DFT results

the gas-phase ion-pair formation e⁻ + WF2(OH) → WF2⁺ + OH⁻ + e⁻
functional: ωB97M-V//ωB97X-D3(BJ)
remark: not checked against measurements; a ground state's spin is unsure
thermochemical threshold energy at 0 K: 11.22 eV

amorphous In-Ga-Zn oxide (In:Ga:Zn = 4:1:1), O atom (neighbours In at 2.03 Å (which has 5 O), In at 2.09 Å (5 O), In at 2.19 Å (6 O); 2.68 Å from the defect) at an O vacancy (charge +2; the missing O was bonded to 3 In and 1 Ga; nearest metals Ga at 2.1 Å, In at 2.5 Å, In at 2.5 Å, In at 2.6 Å and Zn at 2.8 Å), 1 eV broadening, energy scale calibrated to ZnO's measured peak
functional: LAK with a full core hole on r²SCAN geometries
remark: not checked against measurements; a learned potential made the glass
peak cross-section of the O K-edge absorption (1st of 4 peaks): 0.67 Mb
peak cross-section of the O K-edge absorption (2nd of 4 peaks): 0.63 Mb
peak cross-section of the O K-edge absorption (3rd of 4 peaks): 0.77 Mb
peak cross-section of the O K-edge absorption (4th of 4 peaks): 0.82 Mb

gas-phase reaction BiPhCl2 → BiCl2 + Ph
functional: CCSD(T)//PBE0-D3(BJ)
remark: not checked against measurements
bond dissociation enthalpy at 298 K: 251.3 kJ/mol

isolated Cl$_{2}$ molecule on a freestanding monolayer of hexagonal BN with a four-atom nanopore (one nitrogen atom and its three neighbors missing) whose 6 rim atoms are replaced by oxygen
functional: r²SCAN+rVV10
remark: r2SCAN+rVV10 missed its lab check on the few such cases measured
energy relative to the free gas (at the transition state for passing through): 1.57 eV
adsorption energy (in its physisorption well, negative if bound): -0.299 eV
energy relative to the free gas (in its well within the opening): 1.15 eV
barrier to pass through the sheet from its physisorption well: 1.87 eV
barrier from its well within the opening to the highest point of its way through: 0.42 eV

4H-SiC(0001) with all surface Si atoms passivated by one OH each, etch step (*C)3Si(OH) + HF(g) → (*C)3SiF + H2O(g) (HF replacing OH), 0.98 nm² cell
functional: HSE06-D3(BJ)//r²SCAN+rVV10 with a CCSD(T) cluster correction
remark: not checked against measurements; on the hexagonally stacked one of this polytype's two terraces
adsorption energy before reaction (negative if bound): -0.41 eV
reaction energy (from the separated reactants to the separated products): -0.11 eV
reaction energy (from the separated reactants to the adsorbed products, before desorption): -0.55 eV
desorption energy of the gaseous product: 0.44 eV

bare (110) face of NiAl, surface Ni atom (bonded to 6 Al and 4 Ni, and to 2 C of the adsorbate; 0.1 Å above the adsorbate-free surface's top heavy atom) beside intact adsorbed C2H4, coverage 1.08 per nm²
functional: r²SCAN on r²SCAN+rVV10 geometries
Bader charge of Ni (ground state): -1.06 e
Bader charge of Ni (with the core hole, counting its charge): -0.42 e

L12 AlZr$_{3}$
functional: RPBE//rev-vdW-DF2
formation energy: -0.29 eV per atom

amorphous multicomponent oxide with In, Ga and Zn cations in a mole ratio of 5:1:6, In atom (bonded to 6 O; 2.49 Å from the defect) at interstitial H (charge +1; as a hydroxyl; nearest metals Zn at 2.4 Å, Zn at 2.4 Å, In at 2.5 Å, Zn at 2.8 Å and In at 2.9 Å)
functional: DFT (r2SCAN)
remark: not checked against measurements; a learned potential made the glass; without the cell's charged background, about 0.2 eV higher per unit of positive charge; with the core hole its sign may differ
initial-state In 1s binding-energy shift (relative to its element's mean in the defect-free film): 0.26 eV
initial-state In 1s binding-energy shift (relative to the same atom without the defect): 0.09 eV

non-crystalline In$_{2}$O$_{3}$, In atom (bonded to 5 O at 2.05 to 2.23 Å), defect-free, quenched sample 2
functional: HSE06 on r²SCAN geometries
remark: such values missed their lab check, which had only other elements; a learned potential made the glass
quadrupole coupling C_Q of ¹¹⁵In: -148 MHz

Mo(110) with subsurface interstitial C, 1.8 C atoms/nm², most stable site up to 2.15 Å deep
functional: RPBE on rescaled rev-vdW-DF2 geometries
remark: the same calculation in rev-vdW-DF2 missed its lab check on pure metals
absorption energy (C taken from gaseous CH4 minus 2 H2, negative if exothermic): 2.05 eV
energy relative to C on the surface: 0.69 eV

zinc-blende GaAs (F-43m, cubic), As vacancy paired with Si incorporated on the Ga sublattice, net spin 1 μB at charge +1 and 0 μB at charge 0
functional: HISS + one-dimensional multiphonon theory with HSE06 coupling
remark: one charge is never the lowest (negative U); from an extrapolated curve; near or past the s-wave limit, so it only shows fast capture; such values missed their lab check badly, and real capture can be far faster
direct multiphonon capture cross-section at 300 K (hole capture at charge 0): 2.4e-14 cm²

amorphous HfO$_{2}$ surface at a coverage of 6.7 OH per nm², Cl atom (bonded to Mo, and to Hf of the surface; accepting an H bond from O) of intact adsorbed MoOCl4, coverage 0.84 per nm²
functional: r²SCAN ΔSCF on r²SCAN+rVV10 geometries
remark: its lab check passed, but had no case like this; one small patch, and a learned potential made the glass; at best metastable, as a reacted form is lower; a bond of the surface opens
core-level Cl 2p3/2 binding energy (from the vacuum level of the adsorbate-free surface, calibrated to one measured line): 203.25 eV